Calculated properties

Compound; Space group; Case; Theory; Result
In4HgSb4Te; R3m; -; MACE-MPA-0 (machine-learned potential); lowest optical phonon at the zone centre (negative if imaginary) 18.72 cm⁻¹
Au7Mn; I4/mmm; -; DFT (PBEsol); volume 16.8 Å³ per atom
Ca2CoRh3; R-3m; -; PET-OMat-S (machine-learned potential); lowest optical phonon at the zone centre (negative if imaginary) 87.04 cm⁻¹
Zr4MnPd3; P4/mmm; -; DFT (PBEsol); bulk modulus 154 GPa
RuAl3; P63/mmc; -2% biaxial strain in the (11-20) plane; r2SCAN meta-GGA; strain normal to the (11-20) plane 1.220 %
VNb2ZrN4; P2/m; spins ferromagnetic; r2SCAN meta-GGA; "lattice constant a 5.364 Å; lattice constant b 3.137 Å; lattice constant c 5.431 Å; density 7.404 g/cm³; mean distance to the nearest neighbour 2.187 Å; β of the conventional cell 109.5 °"
SnNi6Sc4Ge3; Pm; at 4.5 GPa; r2SCAN meta-GGA; "longest distance from Sc to its first shell of neighbours 3.076 Å; change in volume -3.245 %"
Ga2Co21B6; Fm-3m; at 8 GPa; r2SCAN meta-GGA; "lattice constant a 10.29 Å; density 8.800 g/cm³; mean distance to the nearest neighbour 2.082 Å; shortest distance from B to its first shell of neighbours 2.027 Å; longest distance from B to its first shell of neighbours 2.070 Å; change in volume -3.105 %"